DFT results

formula & space group & system & measured & functional & remark & result \\
\hline
zinc silicon nitride & R3m & - & - & mBJ & - & directionally averaged hole effective mass (harmonic mean) 0.778 m_e \\
delafossite CuRhO2 & R-3m & +0.75% shear strain between [0001] and [1-100] & - & PBEsol & doubtful & directionally averaged hole effective mass (harmonic mean) 1.955 m_e \\
ordered Hf0.5Zr0.5SnS4 & P3m1 & (0001) in-plane biaxial strain of +0.8% & - & PBE+D3(BJ) & - & directionally averaged hole effective mass (harmonic mean) 0.820 m_e \\
silicon(IV) oxide & Cc & +2.4% [100]/[010] shear strain & - & LDA & doubtful & directionally averaged hole effective mass (harmonic mean) 2.908 m_e \\
AlBN2 & P-4m2 & - & - & r2SCAN & doubtful & directionally averaged hole effective mass (harmonic mean) 0.719 m_e \\
wurtzite aluminium antimonide & P63mc & biaxially strained by -4.5% in the (0001) plane, cell otherwise fixed & unstrained AlSb (F-43m): hole mass 0.39 m_e & LDA & - & directionally averaged hole effective mass (harmonic mean) 0.256 m_e; elastic strain energy 55.53 meV atom⁻¹; avg. in-plane stress (+ = tension) -7.637 GPa \\
ordered In0.5Al0.5BP2 & Amm2 & +2% [001] uniaxial strain & - & PBE & - & directionally averaged hole effective mass (harmonic mean) 0.278 m_e; elastic strain energy 3.621 meV atom⁻¹; σ (uniaxial, tension positive) 3.479 GPa \\
ordered CdTe0.75Se0.25 & P-43m & - & - & revTPSS & - & directionally averaged hole effective mass (harmonic mean) 0.172 m_e \\
Sr2HfSnO6 & I4/m & - & - & LDA+U & doubtful & directionally averaged hole effective mass (harmonic mean) 2.109 m_e \\
Zn2HfPbO6 & R3 & - & - & PBEsol & doubtful & directionally averaged hole effective mass (harmonic mean) 4.139 m_e \\
ordered MoS0.5Se1.5 & P3m1 & (0001) in-plane biaxial strain of +1% & - & LDA & - & directionally averaged hole effective mass (harmonic mean) 0.867 m_e; elastic strain energy 2.984 meV atom⁻¹; avg. in-plane stress (+ = tension) 2.459 GPa \\
rutile hafnium(IV) oxide & P42/mnm & (001) in-plane biaxial strain of -0.8% & - & PBEsol & - & directionally averaged hole effective mass (harmonic mean) 1.892 m_e; elastic strain energy 2.082 meV atom⁻¹; avg. in-plane stress (+ = tension) -3.127 GPa \\
GeBi3SbS7 & P3m1 & - & - & r2SCAN+rVV10 & doubtful & directionally averaged hole effective mass (harmonic mean) 0.424 m_e \\
PbF2 & Fm-3m & - & - & WC+SOC & doubtful & directionally averaged hole effective mass (harmonic mean) 5.842 m_e \\
NaBBr4 & Cmcm & - & - & PBE+D3(BJ) & doubtful: it relaxed to a cell whose proportions differ from the given one's by over 8% & directionally averaged hole effective mass (harmonic mean) 2.148 m_e \\
ordered CuIn0.5Al0.5O2 & P-3m1 & - & - & PBEsol & doubtful & directionally averaged hole effective mass (harmonic mean) 3.128 m_e \\
ordered Cd0.25Zn0.75S & P3m1 & +4.5% [0001]/[11-20] shear strain & - & PBE & - & directionally averaged hole effective mass (harmonic mean) 0.568 m_e; elastic strain energy 3.124 meV atom⁻¹; shear stress 1.035 GPa \\
Ga3P2As & P3m1 & +5.4% [1-100]/[0001] shear strain & - & GLLB-SC & - & directionally averaged hole effective mass (harmonic mean) 0.212 m_e \\
ordered Mg0.5Zn0.5S0.5Se0.5 & P3m1 & - & - & LDA & - & directionally averaged hole effective mass (harmonic mean) 0.417 m_e \\
Ba2SnTiO6 & Fm-3m & - & - & PBEsol & doubtful & directionally averaged hole effective mass (harmonic mean) 1.049 m_e \\
YScTa2O8 & P2 & - & - & PBE & doubtful & directionally averaged hole effective mass (harmonic mean) 2.748 m_e \\
MgLa2O4 & I4/mmm & - & - & PBE & - & directionally averaged hole effective mass (harmonic mean) 1.864 m_e \\
ScBiAl2O6 & R3 & - & - & RPBE & - & directionally averaged hole effective mass (harmonic mean) 1.643 m_e \\
ordered In0.5Ga0.5AlO3 & Cm & (010) in-plane biaxial strain of +1.5% & - & PBEsol & - & directionally averaged hole effective mass (harmonic mean) 2.801 m_e; elastic strain energy 4.742 meV atom⁻¹; avg. in-plane stress (+ = tension) 4.924 GPa \\
ordered Sn0.2Ge0.4Si0.4 & Cm & (001) in-plane biaxial strain of +1% & - & PBEsol & doubtful: the gap is so narrow that the bands may be inverted & directionally averaged hole effective mass (harmonic mean) 0.083 m_e \\
SnHgS2 & R3m & in the PbHgS2 lattice & - & PBE & - & directionally averaged hole effective mass (harmonic mean) 0.827 m_e \\
ordered Cd0.5Zn0.5S & P3m1 & - & - & GLLB-SC & - & directionally averaged hole effective mass (harmonic mean) 0.486 m_e \\
SrPbHfTiO6 & Pmm2 & -3.6% uniaxial strain along [100], other dimensions held & - & PBE & - & directionally averaged hole effective mass (harmonic mean) 0.490 m_e \\
ordered Si2.5Ge0.5N4 & Pm & (001) in-plane biaxial strain of +1.5% & - & PBE & - & directionally averaged hole effective mass (harmonic mean) 1.078 m_e; elastic strain energy 6.434 meV atom⁻¹; avg. in-plane stress (+ = tension) 6.237 GPa \\
BaPbZr2O6 & Pmm2 & +3% biaxial strain in the (001) plane, other dimensions held & - & LAK & doubtful & directionally averaged hole effective mass (harmonic mean) 1.791 m_e \\
ordered Cd0.5Zn0.5Se & P-4m2 & (001) in-plane biaxial strain of +2% & - & r2SCAN+rVV10 & - & directionally averaged hole effective mass (harmonic mean) 0.264 m_e \\
ordered PbZr0.5Ti0.5O3 & R3m & (0001) in-plane biaxial strain of +0.5% & - & PBE & - & directionally averaged hole effective mass (harmonic mean) 0.704 m_e; elastic strain energy 0.577 meV atom⁻¹; avg. in-plane stress (+ = tension) 1.322 GPa \\